| crystal | symmetry | case | theory | result |
|---|---|---|---|---|
| Bi2CdK2Rb2 | R-3m, No. 166 | (10-10)-plane biaxial strain: -1% | SevenNet-l3i5 (machine-learned potential) | energy difference ΔE with respect to the unstrained lattice 0.553 meV atom⁻¹; average in-plane normal stress (+ tensile, − compressive) -0.175 GPa |
| As3HfLaMg | P21/m, No. 11 | - | PET-MAD-S 1.6 (machine-learned potential) | shear modulus (VRH average) 34.36 GPa; Young's modulus E in the Hill approximation 87.58 GPa; Poisson's ratio from the Hill-averaged bulk and shear moduli 0.274; longitudinal wave velocity of the polycrystalline aggregate 4.075 km/s; speed of sound (shear waves, polycrystal) 2.272 km/s; elastic-constant Debye temperature T_D 262.8 K |
| Be4Zn2Se5Te | P3m1 | - | DFT (LDA) | average electron effective mass 0.18 mₑ |
| Ge2O6Sn3Zn | P4mm, No. 99 | external pressure of 0.5 GPa | DFT-r2SCAN | average electron effective mass 0.38 mₑ |